Calculated properties

1. gas-phase bond fission of RhF(OH) yielding Rh(OH) + F: B2GP-PLYP-D3(BJ)//ωB97X-D3(BJ) (remark: not checked against measurements) bond strength (BDE, 0 K) 4.35 eV
2. Si in place of Hf paired with a vacancy of O at the 180° domain wall on (010) in polar orthorhombic (Pca21) HfO2, with the tetragonal pattern reversed and the polar layers in register, which is locally Pbca, charge 0, defect at (0, 0, 0) and (0.25, -0.25, -0.25) of the non-polar parent's cell, 3-fold O site, one defect per 53 Å² of wall: HSE06 on r²SCAN+rVV10 geometries (remark: not checked against measurements; the defect partly reverses its neighbours) energy of attraction between the defect and the domain wall (negative if they repel) -0.023 eV, abs(E_domain 1 − E_domain 2) of the defect 0.009 eV
3. a-InGaZnO4 at a low density of 5.53 g/cm³, H atom (of a hydroxyl; nearest O at 0.966 and 2.43 Å; its O has Zn at 1.96 Å (which has 4 O), Zn at 2.10 Å (4 O), Zn at 2.20 Å (5 O)) at interstitial H (charge -1; as a hydroxyl; nearest metals Zn at 2.5 Å, Zn at 2.5 Å, Zn at 2.7 Å, Zn at 3.2 Å and Zn at 3.6 Å): LAK on r²SCAN geometries (remark: such values missed their lab check, which had only other elements; a learned potential made the glass; it may ionize in a larger cell; metals trap two of the electrons, and in HSE06 such forms are almost never as stable as charge +1; includes a lasting rearrangement of the glass) ²H C_Q 0.305 MHz, EFG asymmetry parameter η 0.01
4. amorphous Ga-Zn mixed oxide with a molar Ga-to-Zn ratio of 1:1, O atom (neighbours Ga at 1.87 Å (which has 4 O), Zn at 1.99 Å (3 O), Ga at 2.10 Å (5 O), Zn at 2.18 Å (4 O); 3.2 Å from the defect) at an O vacancy (charge +1; the missing O was bonded to 1 Ga and 3 Zn; nearest metals Zn at 1.9 Å, Zn at 2.0 Å, Zn at 2.1 Å, Ga at 2.1 Å and Ga at 3.2 Å): LAK on r²SCAN geometries (remark: a learned potential made the glass; this form is never the stable one in HSE06) integrated s spin density within the atom's PAW sphere 0.005 electrons, p spin population ρp inside the atom's PAW sphere 0.040 electrons
5. α-cristobalite SiO2(101) surface with a single-silanol density of 4.9 nm⁻², reaction O-H* + Si2H6 → O-SiH3* + SiH4 (first ligand exchange), surface cell area 1.63 nm²: transition-state theory on RPBE//r²SCAN+rVV10 (remark: r2SCAN+rVV10 missed its lab check on barriers; a lower path may exist) log10(rate/s⁻¹) per free site from the gas at 1 Torr, 100 °C -24.7, log10(rate/s⁻¹) per free site from the gas at 1 Torr, 200 °C -19.2, log10(rate/s⁻¹) per free site from the gas at 1 Torr, 300 °C -15.5, log10(rate/s⁻¹) per free site from the gas at 1 Torr, 400 °C -13.0
6. amorphous oxide with a metal composition of In:Ga:Zn = 5:1:6, O atom (neighbours Ga at 1.83 Å (which has 4 O), Zn at 1.96 Å (4 O), In at 2.04 Å (5 O)), defect-free quenched configuration #1, spectral broadening 1 eV, measured ZnO peak used as the energy calibration standard: r²SCAN with half a core hole (remark: not checked against measurements; a learned potential made the glass) cross-section at the top of the only O K-edge NEXAFS peak 1.55 Mb
7. amorphous oxide with a metal composition of In:Ga:Zn = 1:3:2, Ga atom (with a share of the trapped electrons; neighbours O at 1.82, 1.86 and 1.90 Å; nearest metal In at 2.60 Å; 3.54 Å from the defect) at an O vacancy holding one H (charge -1; as H on metal; the missing O was bonded to 1 In, 1 Ga and 1 Zn; nearest metals Zn at 1.8 Å, In at 2.3 Å, Ga at 2.8 Å, Zn at 3.2 Å and Ga at 3.5 Å): DFT-r2SCAN (remark: such values missed their lab check; a learned potential made the glass; metals trap two of the electrons, and in HSE06 such forms are almost never as stable as charge +1; includes a lasting rearrangement of the glass; the sign means little, as η is near 1) ⁷¹Ga NMR quadrupolar coupling parameter C_Q 12.8 MHz, EFG asymmetry parameter η 0.97
8. the gas-phase dissociation InMe2(vinyl) → InMe(vinyl) + CH3: CCSD(T)//ωB97X-D3(BJ) (remark: not checked against measurements) bond strength (BDE, 0 K) 2.74 eV
9. gaseous S(NH2)2⁺, doublet, cation of: diamidosulfur: ωB97X-D3(BJ) ZPVE 1.444 eV, smallest harmonic wavenumber 99 1/cm, largest harmonic wavenumber 3660 1/cm
10. individual He atom on an unsupported graphene layer without defects: RPBE-D3(0) on r²SCAN+rVV10 geometries (remark: r2SCAN+rVV10 missed its lab check on the few such cases measured) physisorption energy E_phys (negative if exothermic) -0.028 eV
11. third transition state in the aqueous cleavage of the Si-Si bond of SiH(SiH3)(OH)-SiH3 (a cluster model of silicon) by water, 3 further explicit waters, in pure water, associative path; at this point: H transfer: B3LYP-D4/C-PCM Si-Si bond distance (bond to the leaving group) 4.015 Å, unsigned wavenumber of the imaginary mode 924 1/cm
12. C2/m β-Ga2O3 with 8.33% Ce-for-Ga substitution (3.2×10²¹ dopants per cm³), periodic array of neutral dopants, site beside 6 O, at the undoped r2SCAN lattice, site symmetry m: DFT-r2SCAN (remark: not checked against measurements) mean nearest-neighbour distance of cerium 2.294 Å, shortest bond length around Ce 2.207 Å, max. Ce NN distance 2.386 Å, Ce offset from the regular lattice position 0.36 Å, total moment μ_tot per dopant 0.84 μB, mean radius R1 of the replaced atom's first coordination shell in the dopant-free host 1.998 Å
13. one Ca atom on free-standing nanoporous graphene with a pore made by removing one carbon hexagon, its 6 rim atoms replaced by N: RPBE on r²SCAN+rVV10 geometries (remark: the same calculation in r2SCAN+rVV10 missed its lab check) E_ads at the most favorable site, referenced to the isolated atom, positive for binding 6.49 eV, ΔE_min (ref. adatom on pristine sheet) -6.14 eV
14. Ca2Rh5B4 [Fmmm], crystal structure from r²SCAN, cell edges a, b, c in order of increasing length: r²SCAN+SOC + Boltzmann transport with a constant mean free path (remark: the same calculation in r2SCAN missed its lab check) Hall carrier density at 295 K from the absolute value of the average Hall coefficient 1.37 ×10²² cm⁻³, 295 K Hall mobility per nm of MFP 2.47 cm²/Vs
15. amorphous In-Zn mixed oxide with a molar In-to-Zn ratio of 1:5, Zn atom (neighbours O at 1.91, 1.94, 1.99 and 2.00 Å; nearest metal Zn at 2.88 Å; 5.05 Å from the defect) at an O vacancy (charge +1; the missing O was bonded to 4 Zn; nearest metals Zn at 1.9 Å, Zn at 1.9 Å, Zn at 2.0 Å, Zn at 2.1 Å and Zn at 3.5 Å): DFT-r2SCAN (remark: a learned potential made the glass; it may ionize in a larger cell; this form is never the stable one in HSE06) integrated s spin density within the atom's PAW sphere 0.004 electrons, p spin population ρp inside the atom's PAW sphere 0.005 electrons, d-orbital spin population in the atom's PAW sphere 0.003 electrons
16. [FeBr(H2O)5]2+ cation in aqueous media, octahedral coordination, spin sextet: B3LYP-D4/C-PCM with no outer waters O–H bond length for the most positively charged H 0.973 Å, vibrational ZPE 327.2 kJ mol⁻¹, coordination number of Fe 6